First-principles data

isolated system of one neutral magnesium atom and one neutral sulfur atom, lowest electronic state found, head-on collision, by centre-of-mass energy by scalar-relativistic MP2 (remark: not checked against measurements) → closest-approach distance at 1 eV 1.664 Å, closest-approach distance at 3 eV 1.578 Å, closest-approach distance at 10 eV 1.396 Å, closest-approach distance at 30 eV 1.135 Å, closest-approach distance at 100 eV 0.824 Å, closest-approach distance at 300 eV 0.601 Å
isolated system of one neutral nickel atom and one neutral germanium atom, lowest electronic state found, head-on collision, by centre-of-mass energy by scalar-relativistic ωB97M-V (remark: not checked against measurements) → closest-approach distance at 1 eV 1.668 Å, closest-approach distance at 3 eV 1.584 Å, closest-approach distance at 10 eV 1.424 Å, closest-approach distance at 30 eV 1.227 Å, closest-approach distance at 100 eV 0.993 Å, closest-approach distance at 300 eV 0.779 Å